DFT results

ωB97M-V//r2SCAN+rVV10 with a CCSD(T) cluster correction run on OH-covered amorphous SiO2 (4.1 nm⁻²), etch step (*O)SiF3 + H2O(g) → *OH + SiF3(OH)(g) (H2O breaking the last Si-O back bond; once the site has reacted with 1 HF), site with one Si atom initially bonded to three F (1.56, 1.57, 1.57 Å) and one O (1.59 Å), 1.45 nm² surface cell (remark: r2SCAN+rVV10 missed its lab check on barriers; a higher saddle may lie on the way; one patch of a glass that a learned potential made; one site of one small amorphous model; the surface is metastable, as it has a lower form) finished: activation barrier (from the adsorbed state) = 1.44 eV, transition-state energy (relative to the separated reactants) = 0.70 eV, reverse barrier (from the adsorbed products) = 1.24 eV